{"compound": "Cu", "space_group": "Fm-3m, No. 225", "system": "substitutional-interstitial Ti-H pair (Ti on the Cu site), cell with 108 lattice sites, defect–defect distance 1.87 Å, 3 bridging host atoms, H 3-fold coordinated to Cu", "method": "RPBE on rescaled r2SCAN geometries", "remark": "not checked against measurements", "binding energy (positive for attraction) [eV]": 0.032}